DFT results

When solid C2F6Te2 (SMILES FC(F)(F)[Te][Te]C(F)(F)F) (molecular crystal, SG P21/c, 4 f.u./primitive cell) is calculated with rev-vdW-DF2 (remark: this method missed its lab check on differences between like compounds; probably too high, as the crystal has no thermal expansion or disorder), the Δ<sub>sub</sub>S at 298 K and 1 bar is 202 J/(mol K).